Simulation summary

Q: What does r²SCAN+SOC give for a substitutional niobium impurity at the zirconium site in YZn9Zr2 [C2/m] (1-in-6 replacement) (remark: doubtful: it includes the strain energy of another functional's geometry)?
A: The substitution energy is 0.5 eV.

Task: estimate the r²SCAN+rVV10 result for an ultrathin sheet of GeSe3Sn [P2_1/c] (1-layer slab).
Answer: calculated minimum direct band gap 1.768 eV

Q: What does r2SCAN give for a neutral C interstitial in Ge5C [P-3m1] (36-atom cell) (remark: doubtful: the moment doesn't fit the electron count, so bands are partly filled on this k-mesh)?
A: The total magnetic moment per cell is 0.625 μ_B and the largest on-site spin moment is 0.318 μ_B.

Task: estimate the HSE06 result for CuMgSTe [Cc] (remark: doubtful).
Answer: calculated band gap Eg 0.3 eV

Task: estimate the r2SCAN result for a substitutional arsenic impurity at the antimony site in Cd2CsNaSb2 [P-3m1] (1-in-8 replacement) (remark: doubtful).
Answer: unit-cell parameter c 9.604 Å

Task: estimate the HSE06 result for a neutral barium self-interstitial in Ba2Ga5SnSr3 [P-6m2] (relative to the pure elements, supercell of 33 atoms) (remark: doubtful: it includes the strain energy of another functional's geometry).
Answer: defect formation energy 4.0 eV

Task: estimate the PBEsol result for a C2HfTa(100) slab [P4/nmm] (4.8-Å-thick slab).
Answer: mean nearest-neighbour distance 2.183 Å, extent of the slab's atomic coordinates along the surface normal 3.255 Å and separation of the closest pair of atoms 2.125 Å

Q: What does DD-RSH-CAM give for a neutral scandium-on-germanium antisite defect in Ge2O7ScY [C2] (cell size N_atoms = 33)?
A: The calculated electronic gap between occupied and empty levels is 4.560 eV, the total magnetic moment per cell is 1 μ_B and the largest on-site spin moment is 0.813 μ_B.

Q: What does HSE06 give for the (10-10) surface of Mg2Ga [R32] (9.2 Å film)?
A: The electronic density of states near the Fermi level (within about 0.2 eV) is 0.337 states/eV per atom.

Q: What does vdW-DF-cx give for an Ag2B2SSe3(100) slab [C2] (13.5-Å-thick slab)?
A: The ionization energy is 5.5 eV.

Task: estimate the PBEsol result for a Ba2SnTe3(001) slab [C2/c] (18.1-Å-thick slab).
Answer: ionization energy 4.0 eV

Q: What does r2SCAN give for a Ge2PdZr2(100) slab [P4/mbm] (6.6-Å-thick slab)?
A: The surface formation energy is 1.8 J m⁻².